First-principles data

## pyrite-type OsTe2, temperature: 600, bands: hse06
Boltzmann transport with scattering in proportion to the density of states (r²SCAN's bands fitted to HSE06's, without spin-orbit coupling) results
Seebeck coefficient without doping at 600 K, with scattering in proportion to the density of states: -352 μV/K

## HfTe (P-6m2)
Boltzmann transport with scattering in proportion to the density of states (r²SCAN's bands fitted to HSE06's, with spin-orbit coupling) results
Seebeck coefficient without doping at 600 K, with scattering in proportion to the density of states: 62 μV/K
Seebeck coefficient with 10²⁰ electrons per cm³ at 600 K, with scattering in proportion to the density of states: 76 μV/K
Seebeck coefficient with 10²⁰ holes per cm³ at 600 K, with scattering in proportion to the density of states: 33 μV/K

## tetragonal CdSb2 (I4_122), temperature: 600, bands: hse06
Boltzmann transport with scattering in proportion to the density of states (r²SCAN's bands fitted to HSE06's, with spin-orbit coupling) results
Seebeck coefficient without doping at 600 K, with scattering in proportion to the density of states: -301 μV/K

## tetragonal Tl9BiTe6 (I4/m), temperature: 600, bands: hse06
Boltzmann transport with scattering in proportion to the density of states (r²SCAN's bands fitted to HSE06's, with spin-orbit coupling) results
Seebeck coefficient without doping at 600 K, with scattering in proportion to the density of states: -118 μV/K